Simulation summary

When YCu2Zn9 (I4_1/amd) (ion: Zn, by: vacancy, directions: 1) is calculated with a learned potential (on structures that it relaxed and DFT didn't), the activation energy for zinc migration by the vacancy mechanism along the most favourable path, from a machine-learned interatomic potential is 0.48 eV.